We ran MACE-MPA-0 (machine-learned potential) on SrPbHf2O6 [Imm2, orthorhombic] (-0.75% biaxial strain parallel to (100)) and found that its volume is 14 Å^3/atom.
We ran HISS on Lu3Bi3Al2N [Fmm2, orthorhombic] (remark: doubtful: it relaxed to a cell whose proportions differ from the given one's by over 8%) and found that its average DOS within approximately ±0.2 eV of the Fermi level is 0.172 states/eV per atom.
We ran PBEsol on LuAgMo2O8 [P-3m1] (remark: doubtful) and found that its effective mass of electrons is 2.09 mₑ.
We ran PBEsol on Ge2SnSSe2 [C2, monoclinic] (remark: doubtful: it relaxed to a cell whose proportions differ from the given one's by over 8%) and found that its volume is 23 Å^3/atom.
When V3N [P-6m2, hexagonal] is calculated with HSE06, the average DOS within approximately ±0.2 eV of the Fermi level is 0.777 states/eV per atom and the mean Fermi velocity ⟨vF⟩ is 3.167 10⁵ m/s.
We ran r2SCAN on YBiC3N6 [Cm] and found that its mean Bi-site bond distance (CN = 7) is 2.502 angstrom.
We ran PET-OMat-S (machine-learned potential) on W2Pd2AgAu [Imma, orthorhombic] (under 8 GPa) and found that its volume is 16 Å^3/atom.
We ran HISS on Sn2SiSSe5 [P3m1, trigonal] and found that its effective mass of electrons is 0.48 mₑ.